Computed values

crystal; symmetry; functional; lattice parameter a [angstrom]; length of lattice vector b [angstrom]; c [angstrom]
Ba3Ti2SnO9; No. 35; r2SCAN; 5.688; 17.07; 4.132